DFT-r2SCAN run on CuNa₂KO₂ [I4mm], Vac_O× finished: total magnetic moment change ΔM upon vacancy formation = 0.00 Bohr magnetons
DFT-r2SCAN run on chalcopyrite ZnGeP₂, Vac_Zn× finished: total magnetic moment change ΔM upon vacancy formation = 0.00 Bohr magnetons
r²SCAN+U run on Na3MnO4 [Pmn21], neutral Mn vacancy finished: total magnetic moment change ΔM upon vacancy formation = -3 Bohr magnetons
DFT-r2SCAN run on Ca2Au9Zn3 [C2/c], neutral Zn vacancy finished: total magnetic moment change ΔM upon vacancy formation = 0.00 Bohr magnetons
DFT-r2SCAN run on La3InTe6 [P21212], neutral In vacancy finished: total magnetic moment change ΔM upon vacancy formation = 1 Bohr magnetons
DFT-r2SCAN run on MoBiO₄ [Pnna], Vac_Bi× finished: total magnetic moment change ΔM upon vacancy formation = -1.71 Bohr magnetons
r²SCAN+rVV10 run on Bi₂PdLa [P4/nmm], Vac_La× finished: total magnetic moment change ΔM upon vacancy formation = 0.00 Bohr magnetons
DFT-r2SCAN run on Pd₂NiAgO₆ [C2/m], Vac_O× finished: total magnetic moment change ΔM upon vacancy formation = 0.00 Bohr magnetons
DFT-HSE06 run on delafossite InCuO₂, Vac_O× finished: total magnetic moment change ΔM upon vacancy formation = 0.00 Bohr magnetons
DFT-r2SCAN run on RaGe₄O₉ [P321], Vac_O× finished: total magnetic moment change ΔM upon vacancy formation = 0.00 Bohr magnetons
DFT-r2SCAN run on rutile SnO₂, Vac_O× finished: total magnetic moment change ΔM upon vacancy formation = 0.00 Bohr magnetons
DFT-r2SCAN run on Au₃CaLi₂ [P6₃/mmc], Vac_Ca× finished: total magnetic moment change ΔM upon vacancy formation = 0.00 Bohr magnetons
r²SCAN+rVV10 run on Pb3As2 [R-3m], neutral Pb vacancy finished: total magnetic moment change ΔM upon vacancy formation = 0.00 Bohr magnetons
DFT-r2SCAN run on Li2MgSiSe4 [Pmn21], neutral Se vacancy finished: total magnetic moment change ΔM upon vacancy formation = 0.00 Bohr magnetons
DFT-r2SCAN run on MnZrGe [Pnma], Vac_Mn× finished: total magnetic moment change ΔM upon vacancy formation = 4.04 Bohr magnetons
r²SCAN+rVV10 run on AlCdAgTe₃ [I4̄2d], Vac_Cd× finished: total magnetic moment change ΔM upon vacancy formation = 0.00 Bohr magnetons
r²SCAN+rVV10 run on Cu2HgSnTeSe3 [Cm], neutral Se vacancy finished: total magnetic moment change ΔM upon vacancy formation = 0.00 Bohr magnetons
r²SCAN+rVV10 run on In₃AsSe₃ [R3m], Vac_Se× finished: total magnetic moment change ΔM upon vacancy formation = 0.00 Bohr magnetons
DFT-r2SCAN run on Gd₂Ge₂O₇ [P1], Vac_O× finished: total magnetic moment change ΔM upon vacancy formation = 0.00 Bohr magnetons
r²SCAN+rVV10 run on InScTe₃ [R3m], Vac_Te× finished: total magnetic moment change ΔM upon vacancy formation = 0.00 Bohr magnetons
DFT-r2SCAN run on Ag2HgO2 [P43212], neutral O vacancy finished: total magnetic moment change ΔM upon vacancy formation = 0.00 Bohr magnetons
DFT-HSE06 run on ScCrTeO6 [P-31c], neutral O vacancy finished: total magnetic moment change ΔM upon vacancy formation = 0.00 Bohr magnetons
DFT-r2SCAN run on ScBiO₃ [C2/c], Vac_O× finished: total magnetic moment change ΔM upon vacancy formation = 0.00 Bohr magnetons
DFT-r2SCAN run on Ti₃Hf₂C₄ [C2/m], Vac_C× finished: total magnetic moment change ΔM upon vacancy formation = 0.00 Bohr magnetons